DFT results

Compound & Symmetry & Case & Method & Computed E$_g$ [eV] \\
\hline
nickel bismuth selenide (NiBiSe) & P2$_1$3, #198 & (0 0 1) facet, film thickness 6.1 Å & HISS & 0.57 \\
Na2AgCl3 & Immm & - & HSEsol & 3.80 \\
barium strontium hafnium selenide (BaSrHfSe$_4$) & Pm, #6 & - & HSE06 & 2.98 \\
Sc$_5$GeSe$_5$(1 0 0) surface & C2/m, #12 & film thickness 17.1 Å & HSE03 & 0.00 \\
BaCrP2O7 & P-1 & - & PBEsol+DMFT & 3.44 \\
yttrium iridium oxide (YIrO$_4$) & P2$_1$/c, #14 & (0 0 1) facet, film thickness 7.2 Å & HSE06 & 0.77 \\
strontium antimonide (Sr$_2$Sb) & I4/mmm, #139 & (1 0 0) facet, film thickness 12.4 Å & EV93 & 0.00 \\
La$_2$AsSe(1 1 0) surface & P4/mmm, #123 & film thickness 12.1 Å & HSE06 & 0.00 \\
hafnium zirconium bismuth arsenide (Hf$_3$ZrBi$_2$As$_2$) & P3m1, #156 & - & HSE06 & 0.00 \\
Be2CdSe3 & Cc & - & mTASK & 4.10 \\
rubidium sodium cadmium oxide (RbNaCdO$_2$) & C2/c, #15 & - & LDA & 1.15 \\
CaSn2 & - & (10-10) film, about 12 Å thick, with Ga for the outermost Sn & HSE06 & 0.00 \\